formula, symmetry, system, functional, remark, defect formation energy [eV]
CsKNa2Te2, P4mm, "neutral Na vacancy (VNa), pure-element reservoirs, 24-atom supercell", r2SCAN, -, 2.7
Ba4PdSeI2, P2/m, "neutral Ba vacancy (VBa) (next to 3 I, 1 Pd and 2 Se), pure-element reservoirs, 32-atom supercell", r2SCAN, -, 1.0
TaNb4CN4, I4mm, "neutral Nb vacancy (VNb) (site 1 of 4), pure-element reservoirs, 50-atom supercell", r²SCAN-L, doubtful: it includes the strain energy of another functional's geometry, 0.8
HfVCo4, F-43m, "neutral Co vacancy (Vac_Co), pure-element reservoirs, 24-atom supercell", r2SCAN, doubtful, 1.9
SrMg2Rh2, P4/mbm, "neutral Sr-on-Mg antisite, 30-atom cell, from the pure elements", SOGGA, doubtful: it includes the strain energy of another functional's geometry, 1.1
Cs2BaSn2Te4, C2/m, "neutral native Ba interstitial (Ba_i), pure-element reservoirs, 27-atom supercell", LDA, doubtful: it includes the strain energy of another functional's geometry, -1.0
SrHOI, C2/m, "neutral O vacancy (VO), pure-element reservoirs, 32-atom supercell", r2SCAN, doubtful: it includes the strain energy of another functional's geometry, 4.3
HfTiW14, Cmmm, "neutral W vacancy (VW) (site 5 of 6), pure-element reservoirs, 32-atom supercell", r2SCAN, -, 4.8
Pt7Al, Fm-3m, "neutral Pt vacancy (next to 2 Al and 10 Pt), 32-atom cell, Al-rich", r2SCAN, -, 0.5
Ba2SiS4, P21/m, "neutral Li in an interstitial position (Li_i), pure-element reservoirs, 28-atom supercell", vdW-DF-C09, doubtful: it includes the strain energy of another functional's geometry, 0.6
Mn2Rh9Cu, P4/mmm, "neutral Cu on the Mn site (CuMn), pure-element reservoirs, 48-atom supercell", PBEsol, -, 0.9
Ti2InN, R3m, "neutral B in an interstitial position (B_i), pure-element reservoirs, 28-atom supercell", SOGGA, doubtful: it includes the strain energy of another functional's geometry, 1.8
Fe6BSi2, P31m, "neutral Si vacancy, 27-atom cell, from the pure elements", MACE-MPA-0 (machine-learned potential), -, 2.2
RhPtNiAl3, P4mm, "neutral N in an interstitial position (N_i), pure-element reservoirs, 24-atom supercell", PBEsol, -, 1.0
BaCa3Al8, P3m1, "neutral Ca on the Al site (CaAl) (site 2 of 4), pure-element reservoirs, 36-atom supercell", PBEsol, -, 0.8
Mo2CuAl9, P312, "neutral Cu on the Mo site (CuMo) (next to 12 Al), pure-element reservoirs, 36-atom supercell", HSE06, doubtful: it includes the strain energy of another functional's geometry, 1.6